## Mg2NiCu (Fm-3m)
HSE06 results
C44: 61.91 GPa
ν_VRH: 0.303

## Al2SiTe (I-42d)
PET-OMAD-S (machine-learned potential) results
C44: 34.29 GPa
ν_VRH: 0.289
polycrystalline longitudinal sound velocity: 5.163 km/s
polycrystalline transverse sound velocity: 2.814 km/s
Debye characteristic temperature from elastic data: 315.0 K